Calculated properties

With PBEsol, we obtain for C migration by the interstitial mechanism in HfO2 in Pca21 (path: the lowest for long-range travel along one line, charge -2) (remark: not checked against measurements) a migration barrier of 1.04 eV.
With RPBE+D4, we obtain for interstitial O at the coincidence interface of tetragonal MoSi2(110) with two sheets of graphene (one solute atom per 0.71 nm², matched at 4:13 surface cells, rotated by 13.9°, graphene strained by 2.1% and 1.8%) (remark: the same calculation in r2SCAN missed its lab check; an idealized interface, with no sites tried inside the graphene) a Rice-Wang change in the work of separation per solute atom (negative if embrittling) (solute on the MoSi2 fracture surface) of -0.48 eV.
With rev-vdW-DF2 on r2SCAN+rVV10 geometries, we obtain for lone potassium adatom on suspended monolayer 1H-WSe2 with a tungsten monovacancy (remark: the same calculation in r2SCAN+rVV10 missed its lab check) a binding energy (at its deepest site, against the free atom, positive if bound) of 2.55 eV, an energy relative to the free atom (at the transition state for passing through) of 0.13 eV, an energy relative to an adatom on the pristine sheet (at its deepest site) of -1.65 eV and an energy relative to an adatom on the pristine sheet (at the transition state for passing through) of 1.02 eV.
Calculations on gaseous MoO3 (name: molybdenum trioxide) with ωB97M-V//ωB97X-D3(BJ) yield an adiabatic ionization energy of 11.00 eV.
With ωB97X-D3(BJ), we obtain for gaseous VMe2 (name: dimethylvanadium) a Hirshfeld charge on the V atom of 0.46 e, a Hirshfeld charge on each methyl ligand of -0.23 e, a Hirshfeld spin population on the V atom of 2.97 and a Hirshfeld spin population on each methyl ligand of 0.02.
With DD-PBE0 on HSE06 geometries, we obtain for the point defect Cu_{Ga} in gallium(III) nitride (charge -1, spin 1/2, about Cs symmetry, nucleus: Ga with 4 N at 1.90 to 1.96 Å, 3.17 Å from the atom with the most spin, mean of 2 alike) (remark: the isotropic part lacks core polarization) an isotropic ⁶⁹Ga hyperfine coupling a of -6.54 MHz and an axial ⁶⁹Ga hyperfine coupling b (A∥ = a + 2b) of 0.52 MHz.
Calculations on the reaction O-H* + HfCl4 → O-HfCl3* + HCl at a full inhibitor layer of bis(dimethylamino)dimethylsilane (bound by SiMe2(NMe2)2 + H* → SiC4H12N* + C2H7N; 2.0 per nm²), less one molecule per cell, on amorphous TiO2 with 4.1 OH/nm² (1.46 nm² periodic slab, gas held at 10 Pa) with transition-state theory on rev-vdW-DF2//r2SCAN+rVV10 (remark: not checked against measurements; from a constrained structure, not a true saddle; one patch of a glass that a learned potential made; with estimated vibrations) yield a Arrhenius activation energy of the reaction from the adsorbed state (250 °C) of 0.34 eV, a log10 of the rate constant of the reaction from the adsorbed state in s⁻¹ (250 °C) of 9.8 and a log10 of the reaction probability per collision (250 °C) of 0.0.
With HISS, we obtain for the H_{i}–As_{Si} center in α-quartz silicon dioxide in #154 (total magnetic moment 0 μB for q = +2 and 1 μB for q = +1) (remark: it has rearranged away from the named sites; one charge is never the lowest (negative U); the pair isn't bound at some charges; this method missed its lab check) a transition level above valence band (+2/+1) of 3.75 eV and a transition level below conduction band (+2/+1) of 5.22 eV.
Calculations on a Ti atom (bonded to 1 H at 1.97 Å and 5 N at 2.02 to 2.17 Å; bonded to the added H; 4.1 Å into the electrode from the electrode's outer plane) at interstitial H (2.7 Å into the electrode from the electrode's outer plane) in a stack of TiN(001)/m-HfO2(010)/TiN(001) (+3.7 O/nm²) with r2SCAN ΔSCF (remark: atoms' shifts narrowly missed their lab check; one small model of the interface) yield a core-level Ti 2p binding-energy shift (relative to the same atom without the defect) of -0.18 eV.
With r2SCAN+rVV10//rev-vdW-DF2, we obtain for the reaction Ru(Me-amd)(CO)2* → Ru(CO)2* + Me-amd* on Ru(0001) (Me-amd: N,N'-dimethylacetamidinate) (remark: this method puts whole depositions too far uphill) a reaction energy (each species adsorbed separately) of -0.02 eV.
Calculations on an In atom (with a share of the trapped electrons; neighbours O at 2.12, 2.25, 2.27 and 2.64 Å; nearest metal In at 3.19 Å; 2.48 Å from the defect) at interstitial H (charge -1; as a hydroxyl; nearest metals In at 2.5 Å, Zn at 2.6 Å, In at 2.7 Å, In at 2.7 Å and In at 3.0 Å) in amorphous multicomponent oxide with In, Ga and Zn cations in a mole ratio of 4:1:1 with r2SCAN (remark: such values missed their lab check, which had only other elements; a learned potential made the glass; it may ionize in a larger cell; metals trap two of the electrons, and in HSE06 such forms are almost never as stable as charge +1) yield a quadrupole coupling C_Q of ¹¹⁵In of -325 MHz and a field-gradient asymmetry η of 0.29.
With r2SCAN, we obtain for an O atom (bonded to 2 In and 2 Ga; 3.75 Å from the defect) at interstitial H (charge -1; as a hydroxyl; nearest metals In at 2.7 Å, In at 2.7 Å, In at 3.0 Å, In at 3.3 Å and In at 3.5 Å) in amorphous multicomponent oxide with In, Ga and Zn cations in a mole ratio of 3:1:1 (remark: such values missed their lab check; a learned potential made the glass; it may ionize in a larger cell; metals trap two of the electrons, and in HSE06 such forms are almost never as stable as charge +1) a quadrupole coupling C_Q of ¹⁷O of 2.06 MHz and a field-gradient asymmetry η of 0.67.
With PBEsol, we obtain for RuAl (CsCl structure) Σ3 (111)[1-10] STGB containing S substituted for Al (1.62 solutes per nm² of boundary) (remark: not checked against measurements) a segregation energy from the same sort of site in bulk RuAl (negative if bound) (most stable site) of -0.44 eV.
With r2SCAN, we obtain for N on O's site in amorphous In-Ga oxide (In:Ga = 1:2) (at an O site originally bonded to Ga at 1.82 Å, In at 2.10 Å, In at 2.21 Å) (remark: a learned potential made the glass; not checked against measurements, and a related check on crystals missed; one site in one model) a reaction energy of filling the O vacancy (negative if favourable) (from ½N2, charge 0 when empty and -1 when filled, Fermi level at the conduction band minimum) of 0.23 eV and a reaction energy of filling the O vacancy (negative if favourable) (from ½N2, charge +2 when empty and -1 when filled, Fermi level at the conduction band minimum) of 0.03 eV.
With LDA, we obtain for wurtzite AlN co-doped with Ca (16.7% of cation sites) and Hf (16.7% of cation sites) ((0001) film, -2% epitaxial strain, one Al32Ca8Hf8N48 SQS supercell, single-domain state) (remark: the same calculation in r2SCAN+rVV10 missed its lab check) a piezoelectric constant d33,f of a clamped film (along its normal) of 5.73 pm/V.
With rev-vdW-DF2//r2SCAN+rVV10, we obtain for the etch step *RhF2 + *F → RhF3(g) (the Rh is an adatom, and takes F from the terrace) on (111) surface of rhodium carrying 4.0 F per nm² on the terrace (lateral cell area of 0.99 nm²) (remark: not checked against measurements; its electronic state is in doubt; r2SCAN+rVV10's magnetism here may be an artefact) a reaction energy (to the adsorbed products, before desorption) of 0.41 eV and a reaction energy (to the adsorbed product in its lowest form found) of 0.02 eV.